DFT results

LaF3 (0001) surface, top La atom (originally bonded to 9 F) carrying 3 acnac (the surface has 3 F fewer; acnac = 4-iminopent-2-en-2-olate), 1.33 nm² cell
functional: r2SCAN+rVV10
remark: a state may be metastable; crowded by its periodic images
Bader charge of the La atom: 2.37 e
total Bader charge of the ligands: -2.16 e
outward displacement of the La atom: 0.16 Å
length of the La atom's shortest bond to the surface: 2.40 Å
number of the La atom's remaining bonds to the surface: 6

La_Ti in the TiN(001)–m-HfO2(010)–TiN(001) capacitor stack with 7.5 surplus O per nm², in the electrode's outer plane at interface 1, at a site bonded to 5 N + 1 O, 9.4×10¹³ per cm²
functional: LAK
remark: one site in one model
Bader charge of the La atom: 2.01 e